With DD-PBE0 on HSE06 geometries, we obtain for a substitutional nitrogen impurity at the oxygen site in theta-aluminum(III) oxide (charge 0, spin 1/2, on the O site with 3 Al at a mean 1.79 Å, about Cs symmetry, nucleus: N with 3 Al at 1.82 to 1.91 Å, part of the defect and with the most spin) an isotropic part of the nitrogen-14 hyperfine tensor of 25.9 MHz, a nitrogen-14 anisotropic hyperfine parameter (A∥ − a)/2 of 40.2 MHz, a ¹⁴N nuclear quadrupole coupling constant of 5.71 MHz and a net spin within the atom's Voronoi cell of 0.866 electrons.
Calculations on Ti on Si's site in β-Si3N4 (P63/m) (charge -2, spin 1, about Cs symmetry, nucleus: N with 3 Si at 1.72 to 1.76 Å, 3.25 Å from the atom with the most spin) with DD-PBE0 on HSE06 geometries yield an isotropic part of the nitrogen-14 hyperfine tensor of 4.64 MHz, a nitrogen-14 anisotropic hyperfine parameter (A∥ − a)/2 of 0.37 MHz, a ¹⁴N nuclear quadrupole coupling constant of -2.30 MHz and a net spin within the atom's Voronoi cell of 0.023 electrons.
With HSE06, we obtain for a defect pair of a gallium vacancy and a substitutional germanium impurity at the gallium site in wurtzite gallium mononitride (#186) (charge -1, spin 1/2, about Cs symmetry, nucleus: N with 3 Ga at 1.92 Å, with the most spin) an isotropic part of the nitrogen-14 hyperfine tensor of 37.6 MHz, a nitrogen-14 anisotropic hyperfine parameter (A∥ − a)/2 of 38.7 MHz, a ¹⁴N nuclear quadrupole coupling constant of 4.12 MHz, an electric field gradient asymmetry parameter of 0.01, a net spin within the atom's Voronoi cell of 0.846 electrons and a PAW-sphere s spin population of the atom of 0.024 electrons.
With PBEsol on HSE06 geometries, we obtain for O on N's site next to a vacancy of N in wurtzite AlN (P63mc) (charge +1, spin 1/2, about Cs symmetry, nucleus: N with 4 Al at 1.88 to 1.90 Å, 3.56 Å from the atom with the most spin, mean of 2 alike) an isotropic part of the nitrogen-14 hyperfine tensor of 11.2 MHz, a nitrogen-14 anisotropic hyperfine parameter (A∥ − a)/2 of 1.24 MHz, a ¹⁴N nuclear quadrupole coupling constant of -0.32 MHz and a net spin within the atom's Voronoi cell of 0.030 electrons.
With DD-PBE0 on HSE06 geometries, we obtain for a nitrogen vacancy in sinoite (disilicon dinitride oxide) (charge +2, spin 1/2, about C1 symmetry, nucleus: N with 3 Si at 1.69 to 1.74 Å, 1.69 Å from the atom with the most spin) (remark: this charge is never the stable one) an isotropic part of the nitrogen-14 hyperfine tensor of 13.1 MHz, a nitrogen-14 anisotropic hyperfine parameter (A∥ − a)/2 of 2.96 MHz, a ¹⁴N nuclear quadrupole coupling constant of -2.24 MHz and a net spin within the atom's Voronoi cell of 0.054 electrons.
Calculations on a nitrogen interstitial in baddeleyite (zirconium(IV) oxide) (charge 0, spin 1/2, about C1 symmetry, nucleus: N with 1 O at 1.38 Å and 3 Zr at 2.20 to 2.74 Å, part of the defect and with the most spin) with HSE06 (remark: this charge is never the stable one) yield an isotropic part of the nitrogen-14 hyperfine tensor of 24.0 MHz, a nitrogen-14 anisotropic hyperfine parameter (A∥ − a)/2 of 37.1 MHz, a ¹⁴N nuclear quadrupole coupling constant of -5.94 MHz, an electric field gradient asymmetry parameter of 0.65, a net spin within the atom's Voronoi cell of 0.697 electrons and a PAW-sphere s spin population of the atom of 0.017 electrons.
Calculations on a vacancy of N next to interstitial H in h-BN (P63/mmc) (at the measured lattice, charge -1, spin 1/2, about Cs symmetry, nucleus: N with 3 B at 1.44 to 1.45 Å, 3.28 Å from the atom with the most spin, mean of 2 alike) with PBEsol on HSE06 geometries yield an isotropic part of the nitrogen-14 hyperfine tensor of 1.94 MHz, a nitrogen-14 anisotropic hyperfine parameter (A∥ − a)/2 of 0.34 MHz, a ¹⁴N nuclear quadrupole coupling constant of 0.10 MHz and a net spin within the atom's Voronoi cell of 0.010 electrons.
With PBEsol on HSE06 geometries, we obtain for a defect pair of a substitutional nitrogen impurity at the oxygen site and a substitutional boron impurity at the silicon site in alpha-quartz silicon(IV) oxide (charge -1, spin 1/2, about C1 symmetry, nucleus: N with 1 B at 1.53 Å and 1 Si at 1.69 Å, part of the defect and with the most spin) an isotropic part of the nitrogen-14 hyperfine tensor of 19.1 MHz, a nitrogen-14 anisotropic hyperfine parameter (A∥ − a)/2 of 37.1 MHz, a ¹⁴N nuclear quadrupole coupling constant of 5.37 MHz and a net spin within the atom's Voronoi cell of 0.816 electrons.
Calculations on a nitrogen interstitial in β-gallium sesquioxide (#12) (charge +2, spin 1/2, about C1 symmetry, nucleus: N with 2 O at 1.30 to 1.35 Å and 1 Ga at 1.98 Å, part of the defect and with the most spin) with PBEsol on HSE06 geometries yield an isotropic part of the nitrogen-14 hyperfine tensor of 25.9 MHz, a nitrogen-14 anisotropic hyperfine parameter (A∥ − a)/2 of 34.6 MHz, a ¹⁴N nuclear quadrupole coupling constant of 4.93 MHz and a net spin within the atom's Voronoi cell of 0.563 electrons.